Computed values

monoclinic K2ThRe2N6 [No. 12] by r2SCAN => electrons per atom (filled shells, Re 5d) 4.5, band centre from the valence band top (filled shells, Re 5d) -3.70 eV, electrons per atom (filled shells, N 2p) 4.0, band centre from the valence band top (filled shells, N 2p) -2.21 eV
tetragonal BaLa4Ag5 [No. 123] by r2SCAN => electrons per atom (filled shells, Ba 5p) 6.0, band centre from the Fermi level (filled shells, Ba 5p) -14.30 eV, electrons per atom (filled shells, La 5d) 2.3, band centre from the Fermi level (filled shells, La 5d) -1.72 eV, electrons per atom (filled shells, La 4f) 0.1, band centre from the Fermi level (filled shells, La 4f) -1.53 eV
LaPdGa2 [Cmmm] by r2SCAN => electrons per atom (filled shells, Ga 4s) 1.1, band centre from the Fermi level (filled shells, Ga 4s) -6.44 eV, electrons per atom (filled shells, Ga 4p) 2.1, band centre from the Fermi level (filled shells, Ga 4p) -2.39 eV
cubic Ba2ErRuO6 [No. 225] by r2SCAN => electrons per atom (filled shells, Ba 5p) 5.9, band centre from the valence band top (filled shells, Ba 5p) -11.30 eV, electrons per atom (filled shells, Er 5d) 1.4, band centre from the valence band top (filled shells, Er 5d) -3.27 eV, electrons per atom (filled shells, Ru 4d) 5.5, band centre from the valence band top (filled shells, Ru 4d) -4.21 eV
rhombohedral Ba8RhP3Cl4 [No. 166] by r²SCAN+rVV10 => electrons per atom (filled shells, Ba 5p) 6.0, band centre from the valence band top (filled shells, Ba 5p) -12.81 eV, electrons per atom (filled shells, Rh 4d) 9.1, band centre from the valence band top (filled shells, Rh 4d) -0.53 eV, electrons per atom (filled shells, P 3p) 5.0, band centre from the valence band top (filled shells, P 3p) -0.46 eV
monoclinic Sc3Hf2NbN6 [No. 12] by r2SCAN => electrons per atom (filled shells, N 2p) 4.2, band centre from the Fermi level (filled shells, N 2p) -4.95 eV
orthorhombic C6H2Cl2INO2 [No. 62] by r²SCAN+rVV10 => electrons per atom (filled shells, C 2p) 2.6, band centre from the valence band top (filled shells, C 2p) -5.10 eV, electrons per atom (filled shells, H 1s) 0.6, band centre from the valence band top (filled shells, H 1s) -5.98 eV, electrons per atom (filled shells, O 2p) 4.3, band centre from the valence band top (filled shells, O 2p) -4.10 eV
monoclinic Pd3Au2Bi2 [No. 12] by r2SCAN => electrons per atom (filled shells, Pd 4d) 9.4, band centre from the Fermi level (filled shells, Pd 4d) -2.80 eV, electrons per atom (filled shells, Au 5d) 9.7, band centre from the Fermi level (filled shells, Au 5d) -4.24 eV, electrons per atom (filled shells, Bi 6s) 1.8, band centre from the Fermi level (filled shells, Bi 6s) -11.02 eV
Sc5Sn3P [P63/mcm] by r2SCAN => electrons per atom (filled shells, Sc 3d) 1.9, band centre from the Fermi level (filled shells, Sc 3d) -1.85 eV, electrons per atom (filled shells, Sn 5s) 1.4, band centre from the Fermi level (filled shells, Sn 5s) -7.58 eV, electrons per atom (filled shells, Sn 5p) 3.3, band centre from the Fermi level (filled shells, Sn 5p) -2.28 eV
trigonal YAgAu2Zn2 [No. 164] by r2SCAN => electrons per atom (filled shells, Zn 3d) 10, band centre from the Fermi level (filled shells, Zn 3d) -7.60 eV
tetragonal Ca2MgPd3Ga4 [No. 115] by r2SCAN => electrons per atom (filled shells, Pd 4d) 9.4, band centre from the Fermi level (filled shells, Pd 4d) -3.43 eV, electrons per atom (filled shells, Ga 4s) 1.4, band centre from the Fermi level (filled shells, Ga 4s) -6.42 eV, electrons per atom (filled shells, Ga 4p) 2.5, band centre from the Fermi level (filled shells, Ga 4p) -2.58 eV
monoclinic NiRhPt [No. 8] by r2SCAN => electrons per atom (filled shells, Ni 3d) 8.7, band centre from the Fermi level (filled shells, Ni 3d) -2.19 eV, electrons per atom (filled shells, Rh 4d) 8.2, band centre from the Fermi level (filled shells, Rh 4d) -2.95 eV, electrons per atom (filled shells, Pt 5d) 8.9, band centre from the Fermi level (filled shells, Pt 5d) -3.78 eV
tetragonal Sr2Pt4As2P [No. 119] by r2SCAN => electrons per atom (filled shells, P 3p) 3.9, band centre from the Fermi level (filled shells, P 3p) -4.23 eV
orthorhombic Zr3NiSi2 [No. 62] by r2SCAN => electrons per atom (filled shells, Zr 4d) 3.1, band centre from the Fermi level (filled shells, Zr 4d) -1.99 eV, electrons per atom (filled shells, Ni 3d) 8.8, band centre from the Fermi level (filled shells, Ni 3d) -2.47 eV, electrons per atom (filled shells, Si 3p) 3.1, band centre from the Fermi level (filled shells, Si 3p) -2.86 eV
trigonal Rb3HgMn2Cl9 [No. 164] by r²SCAN+U+rVV10 => electrons per atom (filled shells, Rb 4p) 6.0, band centre from the valence band top (filled shells, Rb 4p) -9.34 eV, electrons per atom (filled shells, Hg 5d) 10, band centre from the valence band top (filled shells, Hg 5d) -5.71 eV, electrons per atom (filled shells, Mn 3d) 5.2, band centre from the valence band top (filled shells, Mn 3d) -2.77 eV
monoclinic La6Cu6O17 [No. 12] by r2SCAN => electrons per atom (filled shells, O 2p) 4.8, band centre from the Fermi level (filled shells, O 2p) -2.59 eV
monoclinic Ag8Au2Zn [No. 12] by r2SCAN => electrons per atom (filled shells, Ag 4d) 9.9, band centre from the Fermi level (filled shells, Ag 4d) -4.82 eV, electrons per atom (filled shells, Au 5d) 9.8, band centre from the Fermi level (filled shells, Au 5d) -4.32 eV, electrons per atom (filled shells, Zn 3d) 10, band centre from the Fermi level (filled shells, Zn 3d) -7.68 eV
LaRhGe2Si [I4mm] by r2SCAN => electrons per atom (filled shells, Ge 4s) 1.4, band centre from the Fermi level (filled shells, Ge 4s) -8.68 eV, electrons per atom (filled shells, Ge 4p) 2.6, band centre from the Fermi level (filled shells, Ge 4p) -3.58 eV, electrons per atom (filled shells, Si 3p) 2.6, band centre from the Fermi level (filled shells, Si 3p) -3.44 eV
Y4TaN5 [I4] by r2SCAN => electrons per atom (filled shells, Y 4d) 1.6, band centre from the Fermi level (filled shells, Y 4d) -3.95 eV, electrons per atom (filled shells, Ta 5d) 2.9, band centre from the Fermi level (filled shells, Ta 5d) -4.91 eV, electrons per atom (filled shells, N 2p) 4.1, band centre from the Fermi level (filled shells, N 2p) -4.42 eV
Hf3Zr3ZnBi2 [P-62m] by r2SCAN => electrons per atom (filled shells, Hf 5d) 3.2, band centre from the Fermi level (filled shells, Hf 5d) -1.55 eV, electrons per atom (filled shells, Zr 4d) 3.2, band centre from the Fermi level (filled shells, Zr 4d) -1.58 eV, electrons per atom (filled shells, Zn 3d) 9.9, band centre from the Fermi level (filled shells, Zn 3d) -7.25 eV
rhombohedral SrCa2Pd7B2 [No. 166] by r2SCAN => electrons per atom (filled shells, Pd 4d) 9.3, band centre from the Fermi level (filled shells, Pd 4d) -3.37 eV, electrons per atom (filled shells, B 2p) 2.4, band centre from the Fermi level (filled shells, B 2p) -4.49 eV
KVTeO5 [P21/c] by r2SCAN => electrons per atom (filled shells, K 3p) 6.0, band centre from the valence band top (filled shells, K 3p) -10.83 eV, electrons per atom (filled shells, V 3d) 3.0, band centre from the valence band top (filled shells, V 3d) -2.88 eV, electrons per atom (filled shells, Te 5s) 1.4, band centre from the valence band top (filled shells, Te 5s) -7.91 eV
trigonal K3InC12O12F18 [No. 147] by r2SCAN => electrons per atom (filled shells, K 3p) 6.0, band centre from the valence band top (filled shells, K 3p) -11.02 eV, electrons per atom (filled shells, In 5s) 0.6, band centre from the valence band top (filled shells, In 5s) -5.43 eV, electrons per atom (filled shells, In 5p) 0.8, band centre from the valence band top (filled shells, In 5p) -4.54 eV
tetragonal Ca2Zn3Ga4Si [No. 115] by r2SCAN => electrons per atom (filled shells, Si 3p) 3.0, band centre from the Fermi level (filled shells, Si 3p) -4.11 eV
TaAu [P4/nmm] by r2SCAN => electrons per atom (filled shells, Ta 5d) 4.0, band centre from the Fermi level (filled shells, Ta 5d) -2.30 eV, electrons per atom (filled shells, Au 5d) 9.6, band centre from the Fermi level (filled shells, Au 5d) -5.09 eV
monoclinic Ba7In2Se6F8 [No. 12] by r2SCAN => electrons per atom (filled shells, Se 4p) 5.0, band centre from the valence band top (filled shells, Se 4p) -1.33 eV, electrons per atom (filled shells, F 2p) 5.8, band centre from the valence band top (filled shells, F 2p) -4.03 eV
CaRuSi3 [I4mm] by r2SCAN => electrons per atom (filled shells, Ru 4d) 7.7, band centre from the Fermi level (filled shells, Ru 4d) -2.73 eV, electrons per atom (filled shells, Si 3p) 2.8, band centre from the Fermi level (filled shells, Si 3p) -3.73 eV
orthorhombic BaPdP2O7 [No. 62] by r2SCAN => electrons per atom (filled shells, Ba 5p) 5.9, band centre from the valence band top (filled shells, Ba 5p) -12.11 eV, electrons per atom (filled shells, Pd 4d) 8.6, band centre from the valence band top (filled shells, Pd 4d) -2.59 eV, electrons per atom (filled shells, P 3p) 1.1, band centre from the valence band top (filled shells, P 3p) -7.08 eV
cubic ZrCoRuAl [No. 216] by r2SCAN => electrons per atom (filled shells, Zr 4d) 3.1, band centre from the valence band top (filled shells, Zr 4d) -2.94 eV, electrons per atom (filled shells, Co 3d) 7.9, band centre from the valence band top (filled shells, Co 3d) -1.93 eV, electrons per atom (filled shells, Ru 4d) 7.5, band centre from the valence band top (filled shells, Ru 4d) -2.59 eV
Rb2NpF7 [C2/c] by r²SCAN+U => electrons per atom (filled shells, F 2p) 5.5, band centre from the valence band top (filled shells, F 2p) -2.27 eV
cubic V6MnFe [No. 200] by r2SCAN => electrons per atom (filled shells, V 3d) 4.0, band centre from the Fermi level (filled shells, V 3d) -1.66 eV, electrons per atom (filled shells, Mn 3d) 5.7, band centre from the Fermi level (filled shells, Mn 3d) -2.40 eV, electrons per atom (filled shells, Fe 3d) 6.8, band centre from the Fermi level (filled shells, Fe 3d) -2.41 eV
monoclinic TlCd2InCl8 [No. 12] by r²SCAN+rVV10 => electrons per atom (filled shells, Tl 6s) 2.0, band centre from the valence band top (filled shells, Tl 6s) -2.77 eV, electrons per atom (filled shells, Tl 6p) 0.7, electrons per atom (filled shells, Cd 4d) 10, band centre from the valence band top (filled shells, Cd 4d) -7.10 eV, electrons per atom (filled shells, In 5s) 0.8